Computed values

GaCoZr2 (space group P2_1/m), (100) surface, 10.2 Å film / DFT (PBEsol) / γ_surf 1.53 J/m²
BaAg3Sb2 (space group C2/m), (100) surface, 7.9 Å film / PET-OMAD-S (machine-learned potential) / γ_surf 0.69 J/m²
rutile-type iridium oxide, (101) surface, 7.7 Å film / r2SCAN meta-GGA / γ_surf 2.02 J/m²
tetraberyllium boride (Be4B) (space group P4/nmm), (100) surface, 8.3 Å film / DFT (PBEsol) / γ_surf 2.24 J/m²